Formula & Case & Theory & Remark & Result \\
\hline
adlayer of TiCp on Si-terminated TiSi(210) (axes b < c < a) & surface cell area 1.95 nm² & RPBE//rev-vdW-DF2 & not checked against measurements & average formation energy per adsorbate at a coverage of 0.5 nm⁻², relative to bulk Ti and gas-phase CH$_{4}$ and H$_{2}$ 5.50 eV; average formation energy per adsorbate at a coverage of 1.0 nm⁻², relative to bulk Ti and gas-phase CH$_{4}$ and H$_{2}$ 5.64 eV; average formation energy per adsorbate at a coverage of 1.5 nm⁻², relative to bulk Ti and gas-phase CH$_{4}$ and H$_{2}$ 5.62 eV; average formation energy per adsorbate at a coverage of 2.1 nm⁻², relative to bulk Ti and gas-phase CH$_{4}$ and H$_{2}$ 5.73 eV; average formation energy per adsorbate at a coverage of 2.6 nm⁻², relative to bulk Ti and gas-phase CH$_{4}$ and H$_{2}$ 5.73 eV; average formation energy per adsorbate at a coverage of 3.1 nm⁻², relative to bulk Ti and gas-phase CH$_{4}$ and H$_{2}$ 5.74 eV \\
adsorbed layer of C$_{2}$H$_{5}$ on Al-terminated RuAl(100) & surface cell area 1.07 nm² & rev-vdW-DF2 & not checked against measurements; a forced packing, past saturation & adsorbate formation energy averaged over the layer, 10.2 nm⁻², with chemical potentials set by CH$_{4}$(g) and H$_{2}$(g) 1.91 eV; adsorbate formation energy averaged over the layer, 11.2 nm⁻², with chemical potentials set by CH$_{4}$(g) and H$_{2}$(g) 2.29 eV \\